compound & symmetry & theory & m$_{e}$* [m0] \\
\hline
strontium perrhenate (SrRe$_{2}$O$_{8}$) & P$\bar{3}$m1 & r2SCAN+rVV10 & 2.00 \\
Ag1 I4 K5 & I4/mmm & r2SCAN+rVV10 & 0.60 \\
C$_{4}$H$_{12}$BKO$_{12}$Sr & P1 & r2SCAN+rVV10 & 4.90 \\
Cl7 Mo1 O1 Se1 & P$\bar{1}$ & r2SCAN+U+rVV10 & 13.00 \\
Ac1 Ca2 O6 Sb1 & Pc & r²SCAN & 0.47 \\
beta-PtO2 & Pnnm & r²SCAN & 1.90 \\
Bi2 Cl9 Tl3 & P321 & r2SCAN+rVV10 & 0.81 \\
barium pentafluoroaluminate (BaAlF$_{5}$) & C2/c & r²SCAN & 0.93 \\
Ca2RuP4 & Pbca & r²SCAN & 0.44 \\
Np1 Pu2 Rb3 S6 & C2/m & r2SCAN+rVV10 & 11.00 \\
C$_{10}$H$_{4}$Br$_{4}$N$_{2}$ & Cc & r2SCAN+rVV10 & 5.60 \\
Mg1 O8 Pb2 Pu1 & Cmmm & r²SCAN & 11.00 \\
Na4Ti5O12 & C2/m & r²SCAN & 5.20 \\
Na4Sc3UTe8 & R-3m & r2SCAN+rVV10 & 0.67 \\
Rb2PtTeS & Imm2 & r2SCAN+rVV10 & 0.64 \\
Ba6 O1 S2 Se3 & C2/m & r2SCAN+rVV10 & 0.45 \\
Ba2 Fe1 Gd1 O6 & Fm$\bar{3}$m & r2SCAN+U & 0.34 \\
Bi1 Cl3 K1 N1 O3 & P2$_{1}$/c & r²SCAN & 7.30 \\
SrCdAsH & P63mc & r²SCAN & 0.18 \\
C$_{24}$H$_{16}$Cl$_{2}$CuN$_{2}$O$_{4}$ & P$\bar{1}$ & r2SCAN+rVV10 & 1.90 \\
Cl3 I3 La2 & P$\bar{6}$ & r2SCAN+rVV10 & 5.20 \\
Lu1 O6 Sr2 W1 & C2/m & r2SCAN+U & 0.98 \\
RbNiCrF6 & P312 & r2SCAN+U & 18.00 \\
C$_{10}$H$_{18}$O$_{4}$ & P$\bar{1}$ & r2SCAN+rVV10 & 3.90 \\
Na3Sc2V3O12 & Ia-3d & r²SCAN & 2.50 \\
SrLaFeTiO6 & F-43m & r2SCAN+U & 2.30 \\
C$_{18}$H$_{15}$Cl$_{3}$O$_{2}$ & P$\bar{1}$ & r2SCAN+rVV10 & 5.20 \\
iron tetraphosphide (FeP$_{4}$) & P2$_{1}$/c & r²SCAN & 0.93 \\
elpasolite Cs$_{2}$KAlF$_{6}$ & - & r²SCAN & 0.46 \\
Sr3Ce2ZrP6 & C2/m & r2SCAN+rVV10 & 1.20 \\
Ag1 Cl5 Zr1 & C2/c & r2SCAN+rVV10 & 1.40 \\
C$_{22}$H$_{20}$Ag$_{2}$F$_{6}$N$_{4}$O$_{6}$S$_{2}$ & P$\bar{1}$ & r2SCAN+rVV10 & 16.00 \\